Task: estimate the ωB97M-V//ωB97X-D3(BJ) result for the gas-phase dissociative ionization e⁻ + Hf(NMe2)(OH)3 → Hf(OH)3⁺ + NMe2 + 2 e⁻ (remark: not checked against measurements).
Answer: thermochemical threshold E_th(0 K) 10.35 eV